DFT results

An O atom (bonded to 2 In and 1 Ga; 3.78 Å from the defect) at interstitial H (charge -1; as H on metal; nearest metals Ga at 1.7 Å, Zn at 1.8 Å, Ga at 2.5 Å, In at 2.9 Å and In at 3.2 Å) in non-crystalline InGaZnO4 formed by cooling at 3 kelvin per picosecond was studied in r²SCAN (remark: not checked against measurements; a learned potential made the glass; usually not the lowest form at this charge; without the cell's charged background, about 0.2 eV higher per unit of positive charge; with the core hole its sign may differ), where its initial-state contribution to the O 1s binding energy shift from the average over O atoms in the defect-free film equals -0.07 eV and its initial-state O 1s core-level binding energy shift relative to the same atom in the defect-free structure equals -0.26 eV.